Calculated properties

Within r²SCAN, Si3N4/GaN(1-100) interface with a nearby nitrogen vacancy (0.5 Å from interface 2 on the GaN side, at a site with 3 Ga and 1 Si nearest neighbours) (remark: one site in one model; a metastable level in HSE06; includes a wider rearrangement of the stack; not converged with the cell's size; the same calculation in HSE06 missed its lab check) is found to have a transition level above valence band of GaN (+2/+1) of 0.36 eV.